{"formula": "Al1 In1 Se1 Te3 Zn1", "sg": "P1", "xc": "vdW-DF2", "E_f [eV per atom]": -0.56}
{"formula": "Ba2SrCu6Ga3", "sg": "C2/m", "xc": "MACE-MPA-0 (machine-learned potential)", "E_f [eV per atom]": -0.23}
{"formula": "Cu2 Hf1 Ti3", "sg": "P4mm", "xc": "LDA", "E_f [eV per atom]": -0.12}
{"formula": "BaCaZnSn", "sg": "F-43m", "xc": "PET-OMat-S (machine-learned potential)", "E_f [eV per atom]": -0.46}
{"formula": "H4 Na1 Sc1", "sg": "Cmcm", "xc": "PET-MAD-S 1.6+D3(BJ) (machine-learned potential)", "remark": "doubtful: it relaxed to a cell whose proportions differ from the given one's by over 8%", "E_f [eV per atom]": -0.26}
{"formula": "Al1 As1 Ga2 N2", "sg": "P3m1", "xc": "r2SCAN+D3(BJ)", "E_f [eV per atom]": -0.56}
{"formula": "Al1 Au1 N2 Zr4", "sg": "P-6m2", "xc": "PBEsol", "E_f [eV per atom]": -1.20}
{"formula": "Cd3 Se2 Te2 Zn1", "sg": "R3m", "xc": "HSE06", "E_f [eV per atom]": -0.67}